Benchmark for cubic spinel Cd2SnO4

### Lattice constant a
| source | value | notes |
|---|---|---|
| measured | 9.206 Å | cubic spinel |
| r2SCAN | 9.222 Å | calculated |
| PBEsol | 9.166 Å | calculated |
| PBE | 9.308 Å | calculated |